{"formula": "amorphous As₇Se₉₃", "xc": "r²SCAN+rVV10", "remark": "a learned potential made the glass", "harmonic heat capacity (100 K) [J/(g K)]": 0.230, "harmonic heat capacity (150 K) [J/(g K)]": 0.268, "harmonic heat capacity (200 K) [J/(g K)]": 0.287, "harmonic heat capacity (250 K) [J/(g K)]": 0.297, "harmonic heat capacity (300 K) [J/(g K)]": 0.303, "harmonic heat capacity (400 K) [J/(g K)]": 0.309}
{"formula": "amorphous Hf57Al31Si6Ti6 oxide", "xc": "r²SCAN+rVV10", "remark": "a learned potential made the glass", "harmonic heat capacity (100 K) [J/(g K)]": 0.132, "harmonic heat capacity (150 K) [J/(g K)]": 0.206, "harmonic heat capacity (200 K) [J/(g K)]": 0.267, "harmonic heat capacity (250 K) [J/(g K)]": 0.315, "harmonic heat capacity (300 K) [J/(g K)]": 0.351, "harmonic heat capacity (400 K) [J/(g K)]": 0.399}
{"formula": "amorphous La₀.₇₄Ti₀.₂₆O₁.₆₃", "xc": "r²SCAN+rVV10", "remark": "a learned potential made the glass", "harmonic heat capacity (500 K) [J/(g K)]": 0.428, "harmonic heat capacity (600 K) [J/(g K)]": 0.438}
{"formula": "amorphous B₂₅Fe₆₅Ta₁₀", "xc": "DFT (r2SCAN)", "remark": "a learned potential made the glass", "harmonic heat capacity (100 K) [J/(g K)]": 0.188, "harmonic heat capacity (150 K) [J/(g K)]": 0.266, "harmonic heat capacity (200 K) [J/(g K)]": 0.315, "harmonic heat capacity (250 K) [J/(g K)]": 0.346, "harmonic heat capacity (300 K) [J/(g K)]": 0.368, "harmonic heat capacity (400 K) [J/(g K)]": 0.392}
{"formula": "amorphous Sn38In35Si27 oxide", "xc": "r²SCAN+rVV10", "remark": "a learned potential made the glass", "harmonic heat capacity (500 K) [J/(g K)]": 0.500, "harmonic heat capacity (600 K) [J/(g K)]": 0.520}
{"formula": "amorphous In45Zn36Sn19 oxide", "xc": "r²SCAN+rVV10", "remark": "a learned potential made the glass", "harmonic heat capacity (100 K) [J/(g K)]": 0.180, "harmonic heat capacity (150 K) [J/(g K)]": 0.260, "harmonic heat capacity (200 K) [J/(g K)]": 0.321, "harmonic heat capacity (250 K) [J/(g K)]": 0.365, "harmonic heat capacity (300 K) [J/(g K)]": 0.396, "harmonic heat capacity (400 K) [J/(g K)]": 0.435}
{"formula": "amorphous Sb₄₈Se₂₃Te₂₉", "xc": "r²SCAN+rVV10", "remark": "a learned potential made the glass", "harmonic heat capacity (100 K) [J/(g K)]": 0.180, "harmonic heat capacity (150 K) [J/(g K)]": 0.200, "harmonic heat capacity (200 K) [J/(g K)]": 0.208, "harmonic heat capacity (250 K) [J/(g K)]": 0.212, "harmonic heat capacity (300 K) [J/(g K)]": 0.214, "harmonic heat capacity (400 K) [J/(g K)]": 0.216}
{"formula": "amorphous Al85Sc15 oxynitride with 13% N", "xc": "r²SCAN+rVV10", "remark": "a learned potential made the glass", "harmonic heat capacity (500 K) [J/(g K)]": 0.972, "harmonic heat capacity (600 K) [J/(g K)]": 1.02}
{"formula": "amorphous Zn₀.₆₁In₀.₃₃W₀.₀₆O₁.₂₈₅", "xc": "r²SCAN+rVV10", "remark": "a learned potential made the glass", "harmonic heat capacity (500 K) [J/(g K)]": 0.476, "harmonic heat capacity (600 K) [J/(g K)]": 0.488}
{"formula": "amorphous Ti₀.₃Nb₀.₂₆Ta₀.₂₄Hf₀.₂O₂.₂₅", "xc": "r²SCAN+rVV10", "remark": "a learned potential made the glass", "harmonic heat capacity (100 K) [J/(g K)]": 0.159, "harmonic heat capacity (150 K) [J/(g K)]": 0.241, "harmonic heat capacity (200 K) [J/(g K)]": 0.305, "harmonic heat capacity (250 K) [J/(g K)]": 0.353, "harmonic heat capacity (300 K) [J/(g K)]": 0.389, "harmonic heat capacity (400 K) [J/(g K)]": 0.437}
{"formula": "amorphous Ti65Pb19Nb16 oxide", "xc": "r²SCAN+rVV10", "remark": "a learned potential made the glass", "harmonic heat capacity (500 K) [J/(g K)]": 0.556, "harmonic heat capacity (600 K) [J/(g K)]": 0.575}
{"formula": "amorphous Al₀.₆₆Zr₀.₃₄O₁.₆₇", "xc": "r²SCAN+rVV10", "remark": "a learned potential made the glass", "harmonic heat capacity (500 K) [J/(g K)]": 0.754, "harmonic heat capacity (600 K) [J/(g K)]": 0.788}
{"formula": "amorphous Al60Sr40 oxide", "xc": "r²SCAN+rVV10", "remark": "a learned potential made the glass", "harmonic heat capacity (100 K) [J/(g K)]": 0.242, "harmonic heat capacity (150 K) [J/(g K)]": 0.355, "harmonic heat capacity (200 K) [J/(g K)]": 0.445, "harmonic heat capacity (250 K) [J/(g K)]": 0.516, "harmonic heat capacity (300 K) [J/(g K)]": 0.571, "harmonic heat capacity (400 K) [J/(g K)]": 0.645}
{"formula": "amorphous Ge₃₁Sb₂₂Se₄₇", "xc": "r²SCAN+rVV10", "remark": "a learned potential made the glass", "harmonic heat capacity (100 K) [J/(g K)]": 0.209, "harmonic heat capacity (150 K) [J/(g K)]": 0.245, "harmonic heat capacity (200 K) [J/(g K)]": 0.262, "harmonic heat capacity (250 K) [J/(g K)]": 0.271, "harmonic heat capacity (300 K) [J/(g K)]": 0.276, "harmonic heat capacity (400 K) [J/(g K)]": 0.281}
{"formula": "amorphous Fe₅₇Ni₂₇Ta₁₆", "xc": "DFT (r2SCAN)", "remark": "a learned potential made the glass; some cells are partly ordered", "harmonic heat capacity (500 K) [J/(g K)]": 0.317, "harmonic heat capacity (600 K) [J/(g K)]": 0.319}
{"formula": "amorphous B₂₁Fe₇₁Ta₈", "xc": "DFT (r2SCAN)", "remark": "a learned potential made the glass", "harmonic heat capacity (500 K) [J/(g K)]": 0.413, "harmonic heat capacity (600 K) [J/(g K)]": 0.420}
{"formula": "amorphous B₂₈Co₃₃Fe₃₉", "xc": "DFT (r2SCAN)", "remark": "a learned potential made the glass", "harmonic heat capacity (100 K) [J/(g K)]": 0.223, "harmonic heat capacity (150 K) [J/(g K)]": 0.328, "harmonic heat capacity (200 K) [J/(g K)]": 0.396, "harmonic heat capacity (250 K) [J/(g K)]": 0.442, "harmonic heat capacity (300 K) [J/(g K)]": 0.472, "harmonic heat capacity (400 K) [J/(g K)]": 0.508}
{"formula": "amorphous Hf70Sc18Al12 oxynitride with 50% N", "xc": "r²SCAN+rVV10", "remark": "a learned potential made the glass", "harmonic heat capacity (100 K) [J/(g K)]": 0.120, "harmonic heat capacity (150 K) [J/(g K)]": 0.179, "harmonic heat capacity (200 K) [J/(g K)]": 0.227, "harmonic heat capacity (250 K) [J/(g K)]": 0.263, "harmonic heat capacity (300 K) [J/(g K)]": 0.290, "harmonic heat capacity (400 K) [J/(g K)]": 0.325}
{"formula": "amorphous Sb₅₈Se₄₂", "xc": "r²SCAN+rVV10", "remark": "a learned potential made the glass", "harmonic heat capacity (500 K) [J/(g K)]": 0.238, "harmonic heat capacity (600 K) [J/(g K)]": 0.239}
{"formula": "amorphous Ta92Zr8 oxide", "xc": "r²SCAN+rVV10", "remark": "a learned potential made the glass", "harmonic heat capacity (100 K) [J/(g K)]": 0.129, "harmonic heat capacity (150 K) [J/(g K)]": 0.190, "harmonic heat capacity (200 K) [J/(g K)]": 0.237, "harmonic heat capacity (250 K) [J/(g K)]": 0.272, "harmonic heat capacity (300 K) [J/(g K)]": 0.299, "harmonic heat capacity (400 K) [J/(g K)]": 0.335}
{"formula": "amorphous Se₀.₄Ge₀.₃Si₀.₃", "xc": "r²SCAN+rVV10", "remark": "a learned potential made the glass", "harmonic heat capacity (500 K) [J/(g K)]": 0.388, "harmonic heat capacity (600 K) [J/(g K)]": 0.392}
{"formula": "amorphous La₀.₈Ti₀.₂O₁.₆", "xc": "r²SCAN+rVV10", "remark": "a learned potential made the glass", "harmonic heat capacity (100 K) [J/(g K)]": 0.182, "harmonic heat capacity (150 K) [J/(g K)]": 0.258, "harmonic heat capacity (200 K) [J/(g K)]": 0.309, "harmonic heat capacity (250 K) [J/(g K)]": 0.344, "harmonic heat capacity (300 K) [J/(g K)]": 0.367, "harmonic heat capacity (400 K) [J/(g K)]": 0.396}
{"formula": "amorphous As₁₇Ge₁₄Se₅₇Te₁₂", "xc": "r²SCAN+rVV10", "remark": "a learned potential made the glass", "harmonic heat capacity (500 K) [J/(g K)]": 0.294, "harmonic heat capacity (600 K) [J/(g K)]": 0.296}
{"formula": "amorphous In₀.₄₃Ga₀.₄Zn₀.₁₇O₁.₄₁₅", "xc": "r²SCAN+rVV10", "remark": "a learned potential made the glass", "harmonic heat capacity (500 K) [J/(g K)]": 0.489, "harmonic heat capacity (600 K) [J/(g K)]": 0.504}